Calculated properties

amorphous InGaZnO4 cooled from the melt at 3 K/ps, O atom (bonded to 2 In and 2 Ga; to 1 In and 2 Ga without the defect; 3.53 Å from the defect) at an O vacancy (charge +2; the missing O was bonded to 2 In, 1 Ga and 1 Zn; nearest metals In at 2.0 Å, Zn at 2.1 Å, Ga at 2.3 Å, In at 2.8 Å and In at 2.8 Å) by HSE06 on r²SCAN geometries (remark: such values missed their lab check; a learned potential made the glass; includes a lasting rearrangement of the glass) → C_Q(¹⁷O) -2.52 MHz
amorphous indium gallium zinc oxide with an atomic ratio of In:Ga:Zn = 1:2:1, O atom (bonded to 2 In and 1 Zn; 3.66 Å from the defect) at interstitial H (charge -1; as H on metal; nearest metals Zn at 1.6 Å, In at 2.2 Å, Ga at 2.2 Å, Ga at 3.3 Å and Zn at 3.6 Å) by HSE06 on r²SCAN geometries (remark: such values missed their lab check; a learned potential made the glass; usually not the lowest form at this charge; includes a lasting rearrangement of the glass) → C_Q(¹⁷O) 5.74 MHz